{"formula": "As₃GaLa₂Rh₄", "sg": "C222, No. 21", "case": "platinum substituting for rhodium (site 2 of 3), 1 in 12", "xc": "WC", "density of electronic states g(E) within roughly 0.4 eV on either side of the Fermi level [states/eV per atom]": 0.674}
{"formula": "Sr2Ga2Ge", "sg": "C2/m", "xc": "PBEsol", "density of electronic states g(E) within roughly 0.4 eV on either side of the Fermi level [states/eV per atom]": 0.424}
{"formula": "K2PbZrSe4", "sg": "P2/m", "case": "As substituting for Se (6-fold site), 1 in 16", "xc": "HSE06", "remark": "doubtful: it includes the strain energy of another functional's geometry", "substitution energy E_sub [eV]": 2.07}
{"formula": "Co₂Ir₃W", "sg": "C2/m, No. 12", "case": "(110) face, 5.1 Å film", "xc": "r²SCAN", "surface energy per unit area [J/m²]": 2.91}
{"formula": "TiCu3Ag5", "sg": "Imm2", "xc": "PBEsol", "magnetic moment [Bohr magnetons per atom]": 0.08}
{"formula": "BGa₂P₃", "sg": "Cm, No. 8", "xc": "r²SCAN", "cell parameter a [angstrom]": 6.295, "lattice parameter b [angstrom]": 10.91, "lattice constant c [angstrom]": 6.334}
{"formula": "Na3Fe3Se6H2O22", "sg": "P1", "case": "close pair", "xc": "LDA+U", "remark": "doubtful: it includes the strain energy of another functional's geometry", "pair interaction energy E_int (negative values indicate attraction) [eV]": -0.528}
{"formula": "CoCu₂Ti", "sg": "Fmmm, No. 69", "xc": "LDA", "density of electronic states g(E) within roughly 0.4 eV on either side of the Fermi level [states/eV per atom]": 0.437}